formula & symmetry & theory & result & experiment \\
\hline
cinnabar-type mercury(II) selenide & No. 154 & HSE06 & computed least direct gap 1.49 eV & HgSe (F-43m): band gap = 0.0 eV (zero-gap material) \\
Sr2Hf3O8 & C2/m & HSE06 & computed least direct gap 6.15 eV; density 7.05 g/cm³; energy above competing phases 46 meV/atom & - \\